First-principles data

Compound  Space group  Case  Method  Remark  Result
Ti-In compound Ti$_2$In  P6$_3$/mmc  -  MGGAC  -  density of states within about 0.2 eV of the Fermi level 1.110 states/eV per atom
MgLa2Pt3Zn4  C222  Al substituting for Zn (site 1 of 3), 1 in 12  r2SCAN+SOC  -  density of states within about 0.4 eV of the Fermi level 0.520 states/eV per atom
magnesium lanthanum rhodium silicide MgLaRhSi$_2$  I-4m2  (100) facet, film thickness 4.1 Å  vdW-DF-cx  doubtful: it includes the strain energy of another functional's geometry  surface energy 1.55 J/m2
strontium arsenide SrAs  P-6m2  (11-20) facet, film thickness 9.6 Å  r2SCAN  -  mean distance to the nearest neighbour 2.772 Å; distance between the film's outermost nuclei 7.122 Å; shortest distance between two atoms 2.481 Å
Ta4FeP  P4/mcc  -  vdW-DF-cx  -  density of states within about 0.4 eV of the Fermi level 0.835 states/eV per atom
Ru-Au-Al compound Ru$_2$AuAl$_3$  -  (110) slab, film thickness ~11 Å, plane indexed on the ordered lattice, Ga replacing the outermost Al atoms  PBEsol  -  density of states within about 0.2 eV of the Fermi level 0.377 states/eV per atom
hafnium zirconium aluminum carbide HfZr$_3$Al$_2$C$_2$  P3m1  germanium substituting for carbon (next to 6 Zr), 1-in-8 replacement  PBEsol  -  substitution energy 2.95 eV
GeSi7  P2/c  P substituting for Ge, 1 in 4  r2SCAN  -  substitution energy 0.29 eV
GeSi$_5$ (001)  P2/c  16.4 Å thick hydrogen-passivated film  SG4  doubtful: the cell's symmetry or starting geometry may have kept it from a lower structure  ionization energy 4.64 eV
HfO$_6$SiSn$_2$  R3  2D sheet, 2 layers thick  r2SCAN  doubtful  electron affinity 2.37 eV
HMnNiO$_3$  Cmc2$_1$  neutral nickel vacancy, 24 atoms/cell  GAM  -  net spin moment of the cell 2.001 μB; largest spin moment on one atom 3.663 μB
BrHSZr  -  neutral bromine vacancy in a sheet, 48 atoms/cell  HSE06  -  calculated gap between filled and empty levels 1.130 eV; net spin moment of the cell 1 μB; largest spin moment on one atom 0.081 μB
Nb-Pd-Al compound NbPd$_9$Al$_2$  P4/mmm  indium substituting for palladium (site 2 of 4), 1-in-36 replacement  HSE06  -  density of states within about 0.4 eV of the Fermi level 0.148 states/eV per atom
Ca$_6$Cu$_2$N$_4$OS  I4/mmm  -  r2SCAN+rVV10  -  calculated band gap 0.00 eV
scandium zinc nitride Sc$_3$ZnN  Imma  neutral scandium vacancy (13-fold site), relative to the pure elements, supercell of 30 atoms  r2SCAN  -  defect formation energy 3.09 eV
barium strontium lead selenide Ba$_2$SrPbSe$_4$  P2/m  neutral selenium vacancy (next to 3 Ba, 2 Pb and 1 Sr), relative to the pure elements, supercell of 32 atoms  r2SCAN+rVV10  doubtful: it includes the strain energy of another functional's geometry  defect formation energy 4.12 eV